First-principles data

With r2SCAN meta-GGA, we obtain for Sc2SnS4 (Pnma) a cell volume per atom of 21.6 Å^3/atom.